Computed values

DFT-LDA gives MnFeP2Te6 (R3) (remark: doubtful) a net magnetic moment μ of 0.20 μ_B/atom.

revPBE gives a (11-20)-oriented NiAs-type chromium antimonide surface (P63/mmc) (6.0 Å film) a net magnetic moment μ of 1.55 μ_B/atom.

DFT (PBE) predicts that Ni2CoFe2 (Imm2) has a net magnetic moment μ of 1.63 μ_B/atom.

rev-vdW-DF2 gives an atomically thin sheet of scacchite (manganese(II) chloride) (2 layers) (remark: not the ground state) a net magnetic moment μ of 1.67 μ_B/atom.

DFT (PBEsol) gives a (111)-oriented beta-cobalt surface (16.0 Å film) a net magnetic moment μ of 1.64 μ_B/atom.

DFT-LDA predicts that an atomically thin sheet of LaNdBr4 (C2/m) (1 layer) has a net magnetic moment μ of 0.68 μ_B/atom.

DFT (PBEsol) predicts that a (110)-oriented Au4V surface (I4/m) (9.2 Å film) has a net magnetic moment μ of 0.51 μ_B/atom.

DFT (PBEsol) predicts that a (110)-oriented L10 NiFe surface (8.7 Å film) has a net magnetic moment μ of 1.70 μ_B/atom.